Computed values

Within r2SCAN, Mo on Al's site in wurtzite AlN (P63mc) (net spin 2 μB at charge +1 and 1 μB at charge 0) (remark: the spin is unsure; this method missed its lab check) is found to have a transition level ε(0/+1) measured from the VBM of 3.32 eV and a transition level ε(0/+1) measured down from the CBM of 1.59 eV.